Calculated properties

We ran r2SCAN on Fe3CoPtNi (space group P4mm) and found that its density of states within about 0.4 eV of the Fermi level is 0.630 states/eV per atom, its spin polarisation near the Fermi level is -58.92 % and its largest spin moment on one atom is 3.181 μB.
When the (001) facet of rock-salt TaC (6.7 Å thick film) is calculated with PBEsol, the density of states within about 0.2 eV of the Fermi level is 0.334 states/eV per atom.
When RbKNiF6 (space group F-43m) is calculated with SevenNet-l3i5 (machine-learned potential), the shear modulus (Hill average) is 5.85 GPa, the Young's modulus (Hill average) is 15.90 GPa, the highest zone-centre vibration of the computed cell is 512.5 cm⁻¹ and the energy of mixing from K2NiF6 and Rb2NiF6 in the Fm-3m structure is 3.666 meV/atom.
We ran PW91 on substitutional tin on the antimony site in Ca3NSb (space group Pm-3m) (site fraction 1/7) (remark: doubtful: it includes the strain energy of another functional's geometry) and found that its substitution energy is 1.56 eV.
When BaCaGa4P4 (space group P-3m1) is calculated with r2SCAN (remark: doubtful: it includes the strain energy of another functional's geometry), the formation energy is -0.77 eV/atom.
When substitutional bismuth on the silicon site (next to 3 Co and 6 Ti) in TiCoSi (space group P31m) (site fraction 1/9) is calculated with PBE+rVV10L, the density of states within about 0.4 eV of the Fermi level is 0.784 states/eV per atom.
We ran PBEsol on Sn2Ge4Se3Te3 (space group Cm) (remark: doubtful: the gap is so narrow that the bands may be inverted) and found that its hole mass (harmonic mean over directions) is 0.094 m_e.
When substitutional titanium on the tantalum site in TaWMo2 (space group Cmm2) (doped with 11.1% titanium) is calculated with PBE, the density of states within about 0.4 eV of the Fermi level is 0.545 states/eV per atom.
When a neutral platinum vacancy defect (site 1 of 3) in Pt3PdSi4 (space group Pm) (32 atoms per supercell) is calculated with PBEsol, the density of states within about 0.4 eV of the Fermi level is 0.258 states/eV per atom.
When substitutional lead on the gallium site in chalcopyrite CuGaSe2 (space group I-42d) (site fraction 1/8) is calculated with PBE+D3(BJ) (remark: doubtful: it includes the strain energy of another functional's geometry), the substitution energy is 1.48 eV.
We ran LAK on the (010) facet of zuktamrurite (FeP2) (11.2 Å thick film) (remark: doubtful) and found that its electron affinity is 5.10 eV.
We ran PBE on the (11-20) facet of In2GaAs3 (space group P3m1) (8.6 Å thick film) and found that its ionization potential is 4.93 eV.
We ran PBEsol on substitutional phosphorus on the nitrogen site in Ti3CN2 (space group P-3m1) (doped with 25% phosphorus) and found that its density of states within about 0.4 eV of the Fermi level is 0.411 states/eV per atom.
We ran PBE+D3(BJ) on substitutional tantalum on the tungsten site (site 4 of 4) in W4S7Te (space group P3m1) (site fraction 1/12) (remark: doubtful) and found that its net spin moment of the cell is 0.132 μB and its largest spin moment on one atom is 0.027 μB.
When a film, in (001) orientation, of CaMoO4 (around 8 Å in thickness) is calculated with r2SCAN, the ionization potential is 7.79 eV.
When InGaO3 (space group Cm) is calculated with PBE, the lattice constant a is 12.89 Å, the lattice constant b is 3.276 Å, the lattice constant c is 6.138 Å, the density is 6.076 g/cm³, the mean distance to the nearest neighbour is 1.966 Å and the β of the conventional cell is 101.2 °.